Within DD-RSH-CAM, Mn_Mg in triclinic MgMoO4·H2O (space group P-1) is found to have an E(+2/+1) - E_VBM of 1.19 eV, an E_CBM - E(+2/+1) of 6.91 eV, an E(+1/0) - E_VBM of 3.25 eV, an E_CBM - E(+1/0) of 4.85 eV, an E(0/−1) - E_VBM of 7.35 eV and an E_CBM - E(0/−1) of 0.76 eV.